{"formula": "Sc3AgIn2", "sg": "P-3m1, no. 164", "case": "(10-10) facet, 12.8 Å film", "xc": "GGA-PBEsol", "surface energy per unit area [J m-2]": 1.28}
{"formula": "NbAs2", "sg": "C2/m, no. 12", "case": "(1 0 0) facet, 4.1 Å film", "xc": "PET-OMat-S (machine-learned potential)", "surface energy per unit area [J m-2]": 0.90}
{"formula": "Nb3W", "sg": "R-3m, no. 166", "case": "(0001) facet, 3.7 Å film", "xc": "SCAN+rVV10", "remark": "doubtful: it includes the strain energy of another functional's geometry", "surface energy per unit area [J m-2]": 3.00}
{"formula": "Cu2SiS2Se", "sg": "Imm2", "case": "(010) surface, 16.5 Å film", "xc": "HSE06 hybrid DFT", "surface energy per unit area [J m-2]": 0.26}
{"formula": "Pd8Cu", "sg": "I4/mmm, no. 139", "case": "(1 1 0) facet, 5.8 Å film", "xc": "HSE06 hybrid DFT", "remark": "doubtful: it includes the strain energy of another functional's geometry", "surface energy per unit area [J m-2]": 1.45}
{"formula": "In2AlNAs2", "sg": "P3m1, no. 156", "case": "(11-20) facet, 3.9 Å film", "xc": "GGA-PBEsol", "surface energy per unit area [J m-2]": 0.45}
{"formula": "Ba4SbI5", "sg": "C2/m, no. 12", "case": "(1 0 0) facet, 10.1 Å film", "xc": "PET-MAD-S 1.6 (machine-learned potential)", "remark": "doubtful", "surface energy per unit area [J m-2]": 0.13}
{"formula": "BaIrIn2", "sg": "R3m, no. 160", "case": "(11-20) facet, 7.0 Å film", "xc": "r2SCAN meta-GGA", "surface energy per unit area [J m-2]": 0.70}
{"formula": "Zr3Ti2N5", "sg": "Immm", "case": "(010) surface, 8.9 Å film", "xc": "PET-MAD-S 1.6 (machine-learned potential)", "surface energy per unit area [J m-2]": 1.30}
{"formula": "Ta4AuC2As", "sg": "P-6m2, no. 187", "case": "(11-20) facet, 4.8 Å film", "xc": "HSE06 hybrid DFT", "remark": "doubtful: it includes the strain energy of another functional's geometry", "surface energy per unit area [J m-2]": 2.51}
{"formula": "Cu2HgSiSSe3", "sg": "Cm, no. 8", "case": "(0 1 0) facet, 12.0 Å film", "xc": "PBEsol+U", "remark": "doubtful: it includes the strain energy of another functional's geometry", "surface energy per unit area [J m-2]": 0.49}
{"formula": "ScCoTiSi2", "sg": "C2/m, no. 12", "case": "(0 1 0) facet, 7.7 Å film", "xc": "GGA-PBEsol", "surface energy per unit area [J m-2]": 2.40}
{"formula": "C14 Laves phase KNa2", "case": "(10-10) facet, 19.0 Å film", "xc": "r2SCAN meta-GGA", "surface energy per unit area [J m-2]": 0.17}
{"formula": "La3NiCu3", "sg": "C2/m, no. 12", "case": "(1 0 0) facet, 10.0 Å film", "xc": "vdW-DF", "remark": "doubtful: it includes the strain energy of another functional's geometry", "surface energy per unit area [J m-2]": 1.21}
{"formula": "KTlCl4", "sg": "I41/a", "case": "(001) surface, 11.3 Å film", "xc": "mBEEF", "remark": "doubtful: it includes the strain energy of another functional's geometry", "surface energy per unit area [J m-2]": 0.12}
{"formula": "KAsF6", "sg": "R-3m, no. 166", "case": "(11-20) facet, 11.2 Å film", "xc": "WC", "surface energy per unit area [J m-2]": 0.09}
{"formula": "Ru5Ir6Co", "sg": "Immm", "case": "(001) surface, 11.3 Å film", "xc": "GGA-PBEsol", "surface energy per unit area [J m-2]": 3.51}
{"formula": "Sr4Sb2O", "sg": "I4mm, no. 107", "case": "(1 0 0) facet, 7.4 Å film", "xc": "MACE-MPA-0 (machine-learned potential)", "remark": "doubtful", "surface energy per unit area [J m-2]": 0.66}
{"formula": "AuAg2In", "sg": "I-4m2, no. 119", "case": "(1 0 0) facet, 8.3 Å film", "xc": "rVV10", "remark": "doubtful: it includes the strain energy of another functional's geometry", "surface energy per unit area [J m-2]": 0.91}
{"formula": "Ca2W2N5", "sg": "C2/m, no. 12", "case": "(0 0 1) facet, 22.8 Å film", "xc": "GGA-PBEsol", "surface energy per unit area [J m-2]": 0.77}
{"formula": "BaH4O2Br2", "sg": "C2/c, no. 15", "case": "(0 0 1) facet, 15.2 Å film", "xc": "GGA-PBEsol", "surface energy per unit area [J m-2]": 0.20}
{"formula": "Mo6Ag", "sg": "Fmmm, no. 69", "case": "(0 1 0) facet, 10.9 Å film", "xc": "AM05", "remark": "doubtful: it includes the strain energy of another functional's geometry", "surface energy per unit area [J m-2]": 2.78}
{"formula": "Co2AgCu", "sg": "R3m, no. 160", "case": "(11-20) facet, 5.2 Å film", "xc": "EAM (force field)", "surface energy per unit area [J m-2]": 1.56}
{"formula": "Mg2SeTe", "sg": "R3m, no. 160", "case": "(11-20) facet, 10.9 Å film", "xc": "revTPSS", "remark": "doubtful: it includes the strain energy of another functional's geometry", "surface energy per unit area [J m-2]": 0.36}